Simulation summary

[DFT-r2SCAN] ZrN in P63/mmc, +0.8% biaxial strain in the (0001) plane (remark: without LO-TO splitting): highest zone-center phonon frequency = 622 cm⁻¹
[DFT-PBEsol] MgHgH3F in Amm2: volume = 11.9 Å³ per atom
[DFT-PBEsol] NaLiAs2Se4 in Cm: lattice constant a = 5.592 Å, lattice constant b = 5.485 Å, lattice constant c = 11.72 Å, density = 4.590 g/cm³, mean distance to the nearest neighbour = 2.470 Å, β of the conventional cell = 93.86 °
[DFT-PBEsol] Gd2CF2 in P-3m1: formation energy = -2.40 eV per atom